Gd₂OS₂ (P2₁/c, No. 14) by r²SCAN => hole mass (at 10° from c) 0.50 m_e, hole mass (along b) 3.2 m_e, hole mass (at 10° from the normal to the bc plane) 3.5 m_e
GeSe₃Sn₂ (P3m1, No. 156) by r²SCAN+rVV10 shifted to the HSE06 gap => refractive index at long wavelengths 5.85, electronic permittivity 34.2, refractive index at 589 nm 5.47, birefringence at long wavelengths 0.019, birefringence at 589 nm 0.340, onset of direct absorption at 1 per μm 0.34 eV